First-principles data

- amorphous indium-gallium oxide (1:2 In:Ga), O atom (neighbours Ga at 1.92 Å (which has 5 O), In at 2.13 Å (6 O), In at 2.20 Å (5 O); 3.28 Å from the defect) at an O vacancy holding one H (charge -1; as H on metal; the missing O was bonded to 2 In and 2 Ga; nearest metals In at 1.8 Å, Ga at 2.0 Å, In at 2.1 Å, Ga at 2.5 Å and Ga at 3.7 Å): HSE06 ΔSCF on r2SCAN geometries (remark: not checked against measurements; a learned potential made the glass; metals trap two of the electrons, and in HSE06 such forms are almost never as stable as charge +1; without the cell's charged background, about 0.2 eV higher per unit of positive charge) ΔBE(O 1s) relative to the O mean in the defect-free film -1.06 eV
- monoclinic HfO2 (P21/c), Sn on Hf's site next to W on Hf's site, charge 0, spin 1, about C1 symmetry, nucleus: O with 1 W at 2.04 Å, 1 Hf at 2.05 Å and 1 Sn at 2.10 Å, 2.04 Å from the atom with the most spin: HSE06 isotropic part of the ¹⁷O hyperfine tensor 1.78 MHz, anisotropic part b of the ¹⁷O hyperfine interaction (A∥ = a_iso + 2b) -4.13 MHz, ¹⁷O quadrupole coupling constant 3.37 MHz, EFG asymmetry parameter η 0.73, ∫(ρ↑ − ρ↓) dV over the atom's Voronoi cell 0.083 electrons, PAW-sphere p spin population of the atom 0.022 electrons
- oxidation of the Ge–Si bond in the SiGe cluster model GeH(SiH₃)(OH)-SiH₃ by H₂SO₅ in aqueous solution, 3 further explicit waters, etchant at 1 mol/L, its parts already together, one-step oxidation: ωB97M-V/SMD//B3LYP-D4 (remark: this method missed its lab check; the change with temperature is unreliable; ωB97M-V's barriers for Ge and SiGe are far above those from measured etch rates) largest free energy barrier at 80 °C measured from the reactants or any preceding minimum 91.1 kJ mol⁻¹, lg(k/s⁻¹) per bond from Eyring theory at 80 °C and c(preassociated etchant) = 1 mol/L -0.6, largest free energy barrier at 130 °C measured from the reactants or any preceding minimum 100.6 kJ mol⁻¹, lg(k/s⁻¹) per bond from Eyring theory at 130 °C and c(preassociated etchant) = 1 mol/L -0.1
- (CH₃)₃CNH₂* → CH₃C(CH₂)(CH₃)NH₂* + H* on acac-precovered Ru(0001) (2.5 acac/nm²), 1.59 nm² cell, acac: acetylacetonate: r2SCAN+rVV10//rev-vdW-DF2 (remark: the same calculation in rev-vdW-DF2 missed its lab check on clean surfaces' barriers; the clean surface's cell may differ in width) difference in gas-referenced transition-state energy between the covered and clean surfaces (covered − clean) 0.53 eV